crystal, space group, method, result
TiTa2C2, "Immm, #71", SCAN+rVV10, mean atomic volume 12.6 Å³/atom
PbGeO4, "P21/c, #14", DFT-r2SCAN, ΔEf -1.26 eV/atom
TiV2CN2, "P-3m1, #164", DFT-PBEsol, c33 552.4 GPa; c44 235.1 GPa; ħω_p (directional average) 5.962 eV; free-carrier plasma energy in the ab plane 5.922 eV; ωp ∥ c 6.040 eV; direction-averaged ρλ 6.423 10⁻¹⁶ Ω m²
CSi2Ge2, "Cm, #8", DFT-HSE06, mean atomic volume 16.7 Å³/atom